Calculated properties

With transition-state theory on optB88-vdW//r²SCAN+rVV10, we obtain for the reaction C6H4N3* + H* → benzotriazole at a full inhibitor layer of benzotriazole (bound by benzotriazole + OH* → C6H4N3* + H2O; 4.2 per nm²) on a-HfO₂ with an OH site density of 6.7 sites/nm² (slab cell with a surface area of 1.19 nm²) (remark: r2SCAN+rVV10 missed its lab check on layers' densities and losses; one patch of a glass that a learned potential made; the loss may only thin the layer) a log10 of net reaction events per site per second at 150 °C, disregarding competing reactions of 0.4, a log10 of net reaction events per site per second at 250 °C, disregarding competing reactions of 3.6, a log10 of net reaction events per site per second at 350 °C, disregarding competing reactions of 5.7 and a log10 of net reaction events per site per second at 450 °C, disregarding competing reactions of 7.2.